Computed values

Compound & Symmetry & Case & Theory & Remark & Result \\
\hline
Sr$_{2}$CaSe$_{3}$ & P$\bar{3}$m1, #164 & positive charge carriers (holes) & r2SCAN + spin-orbit coupling & - & highest power factor over relaxation time (900 K) 27 ×10¹⁰ W/(m K² s) \\
Sr(ClO4)2·4H2O & P-1 & holes & HSE06 + spin-orbit coupling & The holes are so heavy that they may hop rather than move in bands, which the calculation assumes & highest power factor over relaxation time (300 K) 4.3 ×10¹⁰ W/(m K² s); highest power factor over relaxation time (600 K) 4.3 ×10¹⁰ W/(m K² s); highest power factor over relaxation time (900 K) 4.1 ×10¹⁰ W/(m K² s) \\